First-principles data

compound  symmetry  case  theory  result
I$_{2}$OSi  Pna2$_{1}$, no. 33  -  r²SCAN  density 3.36 g/cm³; energy above competing phases 48 meV/atom; cohesive energy 3.86 eV/atom
B$_{12}$LiMnSi$_{2}$  Pnma, no. 62  -  r²SCAN  bulk modulus 176 GPa
CoH$_{6}$Li$_{3}$  C2/m, no. 12  -  HSE06  calculated least direct gap 4.95 eV
MnRuCu3As  P21/m  -  r²SCAN  energy of formation -0.14 eV/atom
BaFe$_{2}$N$_{4}$Ni$_{2}$  P$\bar{1}$, no. 2  -  r²SCAN  largest atomic moment 3.34 μB; magnetisation 0.27 T; size of the spin polarisation at Fermi level 13 %; lead of parallel spins over the best other order -190 meV per magnetic atom
BaYGe2  C2/m  -  r²SCAN  density 5.47 g/cm³; energy above competing phases 39 meV/atom; cohesive energy 4.29 eV/atom; states at Fermi level 0.42 per eV per atom
LiMn2FeO4  Ama2  -  r2SCAN+U  volume 12.1 Å³/atom
BiSbSe3  R3m  -  r2SCAN+rVV10  bulk modulus 34 GPa
GaMn$_{2}$Ni$_{3}$  C2/m, no. 12  -  r²SCAN  volume 12.1 Å³/atom
CCrTi$_{3}$  C2/m, no. 12  -  r²SCAN  density 4.75 g/cm³; energy above competing phases 130 meV/atom; cohesive energy 5.35 eV/atom; states at Fermi level 0.68 per eV per atom
BiLaO$_{4}$Zn  C222$_{1}$, no. 20  spin-unpolarized  r2SCAN+rVV10  volume 14.4 Å³/atom
Fr$_{4}$SnTe$_{4}$  P$\bar{4}$3n, no. 218  -  r2SCAN+rVV10  energy of formation -1.01 eV/atom
CW$_{9}$  Amm2, no. 38  -  r²SCAN  volume 14.8 Å³/atom
(10$\bar{1}$2)-oriented KLiMg$_{2}$Sb$_{2}$ surface  P$\bar{3}$m1, no. 164  -  r²SCAN  surface energy 0.43 J/m2
Cu3Fe3Sc5CrO15  P31m  -  r2SCAN+U  net moment 0.00 μB/atom
MoNb$_{2}$O$_{6}$  P2$_{1}$/m, no. 11  -  r²SCAN  energy of formation -2.58 eV/atom